At the r2SCAN+U level, TiV2O6 (Cm) shows a mean phonon frequency (Ti) of 295 cm-1, a mean phonon frequency (V) of 318 cm-1 and a mean phonon frequency (O) of 452 cm-1.

According to r2SCAN+rVV10, MgCd4Te5 (R3m) has a mean phonon frequency (Mg) of 226 cm-1, a mean phonon frequency (Cd) of 95 cm-1 and a mean phonon frequency (Te) of 103 cm-1.

According to r2SCAN+rVV10, BiS2 (C2/m) has a mean phonon frequency (Bi) of 75 cm-1 and a mean phonon frequency (S) of 214 cm-1.

According to r2SCAN+rVV10, Y2SiCl2 (P-3m1) has a mean phonon frequency (Y) of 140 cm-1, a mean phonon frequency (Si) of 279 cm-1 and a mean phonon frequency (Cl) of 159 cm-1.

According to DFT (r2SCAN), Ba3MgIrO6 (R-3c) has a mean phonon frequency of 274 cm-1, a Debye temperature of the mean phonon frequency of 525 K, a widest phonon gap of 14 cm-1, a zero point energy of 50.9 meV/atom and an isochoric specific heat at 298 K of 0.319 J/(g K).

According to r2SCAN+rVV10, cubic antiperovskite K3OI has a mean phonon frequency (K) of 113 cm-1, a mean phonon frequency (O) of 253 cm-1 and a mean phonon frequency (I) of 57 cm-1.

At the r2SCAN+rVV10 level, Nb2NiSe2S4 (C2/m) shows a mean phonon frequency (Ni) of 204 cm-1, a mean phonon frequency (Nb) of 203 cm-1, a mean phonon frequency (Se) of 163 cm-1 and a mean phonon frequency (S) of 277 cm-1.

According to r2SCAN+U, FeNbO4 (C2/m) has a mean phonon frequency (Fe) of 251 cm-1, a mean phonon frequency (Nb) of 267 cm-1 and a mean phonon frequency (O) of 431 cm-1.

At the r2SCAN+U level, BiCoRuO6 (P312) shows a mean phonon frequency (Bi) of 94 cm-1, a mean phonon frequency (Co) of 326 cm-1, a mean phonon frequency (Ru) of 260 cm-1 and a mean phonon frequency (O) of 428 cm-1.

According to DFT (r2SCAN), Sr3SeO6 (P2_1/c) has a mean phonon frequency (Sr) of 142 cm-1, a mean phonon frequency (Se) of 325 cm-1 and a mean phonon frequency (O) of 417 cm-1.

At the DFT (r2SCAN) level, Zr2N2S (P-3m1) shows a mean phonon frequency (Zr) of 210 cm-1, a mean phonon frequency (N) of 535 cm-1 and a mean phonon frequency (S) of 231 cm-1.

At the DFT (r2SCAN) level, BaAuO2 (C2/m) shows a mean phonon frequency (Ba) of 93 cm-1, a mean phonon frequency (Au) of 115 cm-1 and a mean phonon frequency (O) of 380 cm-1.

According to DFT (r2SCAN), zabuyelite (Li2CO3) has a mean phonon frequency (Li) of 426 cm-1, a mean phonon frequency (C) of 1020 cm-1 and a mean phonon frequency (O) of 509 cm-1.

At the r2SCAN+rVV10 level, Ba(OH)2·3H2O (Pnma) shows a mean phonon frequency (Ba) of 96 cm-1, a mean phonon frequency (O) of 357 cm-1 and a mean phonon frequency (H) of 1649 cm-1.

At the DFT (r2SCAN) level, BiRuTe (P21/c) shows a mean phonon frequency (Bi) of 102 cm-1, a mean phonon frequency (Ru) of 188 cm-1 and a mean phonon frequency (Te) of 150 cm-1.

According to r2SCAN+rVV10, Ca4Se3S (P2/c) has a mean phonon frequency (Ca) of 182 cm-1, a mean phonon frequency (Se) of 134 cm-1 and a mean phonon frequency (S) of 205 cm-1.

According to r2SCAN+rVV10, ikunolite (Bi4S3) has a mean phonon frequency (Bi) of 74 cm-1 and a mean phonon frequency (S) of 175 cm-1.

At the r2SCAN+rVV10 level, C8H16N2O8S2 (P-1) shows a mean phonon frequency (C) of 901 cm-1, a mean phonon frequency (H) of 1648 cm-1, a mean phonon frequency (O) of 497 cm-1, a mean phonon frequency (N) of 741 cm-1 and a mean phonon frequency (S) of 220 cm-1.

At the r2SCAN+rVV10 level, Rb2CuTaSe4 (Fddd) shows a mean phonon frequency (Rb) of 68 cm-1, a mean phonon frequency (Cu) of 130 cm-1, a mean phonon frequency (Ta) of 158 cm-1 and a mean phonon frequency (Se) of 141 cm-1.

At the DFT (r2SCAN) level, Ca5Ta4O15 (P-3c1) shows a mean phonon frequency (Ca) of 210 cm-1, a mean phonon frequency (Ta) of 184 cm-1 and a mean phonon frequency (O) of 434 cm-1.

According to r2SCAN+U, K2UCl6 (P-1) has a mean phonon frequency (K) of 96 cm-1, a mean phonon frequency (U) of 96 cm-1 and a mean phonon frequency (Cl) of 142 cm-1.

According to r2SCAN+U+rVV10, Cs3CoBr5 (I4/mcm) has a mean phonon frequency (Cs) of 55 cm-1, a mean phonon frequency (Co) of 181 cm-1 and a mean phonon frequency (Br) of 85 cm-1.

At the DFT (r2SCAN) level, TaPt3 (Pmmn) shows a mean phonon frequency (Ta) of 126 cm-1 and a mean phonon frequency (Pt) of 121 cm-1.

At the DFT (r2SCAN) level, Cr4GeS8 (F-43m) shows a mean phonon frequency (Cr) of 230 cm-1, a mean phonon frequency (Ge) of 195 cm-1 and a mean phonon frequency (S) of 269 cm-1.